{"compound": "the reaction OSiO* → SiO* + O* on Si-terminated C54-TiSi2(111)", "method": "harmonic transition-state theory on rev-vdW-DF2", "remark": "this method missed its lab check on barriers; the surface itself rearranges; a lower minimum than the products' lies just after the saddle", "log10(k_rev/s⁻¹) at 300 °C, per site at unit coverages": 9.4}
{"compound": "MoO(CH3)Cl2* → MoOCl2* + CH3* on Mo(110)", "method": "harmonic transition-state theory on optB88-vdW//rev-vdW-DF2", "remark": "the same calculation in rev-vdW-DF2 missed its lab check on barriers; the barrier may be far too high, as the path may not begin at the reactant's lowest pose; further bonds break past the saddle", "log10(k_rev/s⁻¹) at 300 °C, per site at unit coverages": 5.8}
{"compound": "MoO(NH3)Cl2_ads → MoOCl2_ads + NH3_ads on Mo2N(001) (β phase, Mo/N surface termination)", "method": "harmonic transition-state theory on rev-vdW-DF2", "remark": "this method missed its lab check on barriers; the program warned about an electronic state", "log10(k_rev/s⁻¹) at 300 °C, per site at unit coverages": 7.0}
{"compound": "HF(ads) → F(ads) + H(ads) on Ir(211) with 14.6 F atoms per nm² preadsorbed", "system": "1.09 nm² cell", "method": "harmonic transition-state theory on r2SCAN+rVV10//rev-vdW-DF2", "remark": "the same calculation in rev-vdW-DF2 missed its lab check on clean surfaces' barriers; the layer rearranges into a higher form than its reference, and a lower one may exist; the layer has a lower arrangement that the search missed; only an estimate, as no saddle converged", "log10(k_rev/s⁻¹) at 300 °C, per site at unit coverages": 8.6}